First-principles data

RbK2GdV2O8 (space group P-3m1) was studied in r²SCAN+U (remark: the magnetic order is undecided), where its highest magnetic moment on any atom equals 6.85 μB, its magnetic polarization J equals 0.34 T and its min(E_non-FM) − EFM equals 0.0 meV per magnetic atom.
Within B3LYP, CaPb7Ti8O24 (space group P4mm) is found to have a density of 6.60 g/cc and an energy above the convex hull of competing phases of 8 meV/atom.
Within r²SCAN+rVV10, the (112) surface of Sc3AlSi2 (space group Immm) is found to have an electron work function of 4.0 eV.
YFe2Ga (space group Pmma) was studied in r²SCAN, where its net spin moment equals 1.1 μ_B/atom.
Y3Mg2Pd3 (space group Cmcm) was studied in r²SCAN, where its elastic shear modulus equals 19 GPa and its Young's modulus of elasticity equals 53 GPa.
Zn3N4Se (space group Pmn21) was studied in r²SCAN, where its heat of formation equals 0.1 eV/atom.
Mg5In (space group R32) was studied in r²SCAN, where its density equals 2.91 g/cc, its energy above the convex hull of competing phases equals 18 meV/atom, its atomization energy per atom equals 1.88 eV/atom and its total DOS at the Fermi energy equals 0.35 per eV per atom.
Within DD-r²SCANH with spin-orbit coupling, Cu3PO4 (space group P-3m1) is found to have a DD-r²SCANH direct–fundamental gap difference Eg,dir − Eg of 0.36 eV.